Calculated properties

formula & case & functional & kinetic energy of the fragment of 1 Al and 1 Cl along the normal (at 15.56 fs) [eV] & kinetic energy of the fragment of 1 Al and 1 Cl along the normal (at 31.5 fs) [eV] & kinetic energy of the fragment of 1 Al and 1 Cl along the normal (at 47.99 fs) [eV] & kinetic energy of the fragment of 1 Al and 1 Cl along the normal (at 69.96 fs) [eV] & kinetic energy of the fragment of 1 Al and 1 Cl along the normal (at 93.29 fs) [eV] & kinetic energy of the fragment of 1 Al and 1 Cl along the normal (at 124.46 fs) [eV] \\
\hline
initially clean Al(111) with 3.6 Cl atoms added per nm² & recoil ejection of AlCl from the surface, kick along the outward normal to the group fragment of 1 Al and 1 Cl as a whole with ligands that it shared with its neighbours, which has 8 Al-Al and 1 Cl-Al bonds to the surface and whose Al lies 3.55 Å below the highest atom, 0.83 nm² cell at 0 K, one trajectory after a recoil of 4.001 eV & r2SCAN molecular dynamics & 3.67 & 2.99 & 2.27 & 1.55 & 1.10 & 0.73 \\